Computed values

r²SCAN gives orthorhombic Pt2InSn intermetallic [#59] a volume of 20.3 Å³ per atom. r2SCAN+rVV10 gives monoclinic sodium zirconate [#12] a volume of 12.3 Å³ per atom. r2SCAN+rVV10 gives tetragonal thallium aluminum telluride (TlAlTe2) [#140] a volume of 31.0 Å³ per atom. r²SCAN gives cubic ZrNb intermetallic [#221] a volume of 20.7 Å³ per atom.